Computed values

At the PBEsol on HSE06 geometries level, a defect pair of an interstitial H atom and a substitutional Mg impurity at the B site (H_i–Mg_B) in BN [F-43m] (S = 1/2 center, net charge -1, symmetry ~C3v) (remark: this charge is never the stable one) shows a net spin on all the B atoms of 0.16 electrons, a net spin on all the H atoms of 0.45 electrons, a net spin on all the Mg atoms of 0.02 electrons and a net spin on all the N atoms of 0.38 electrons.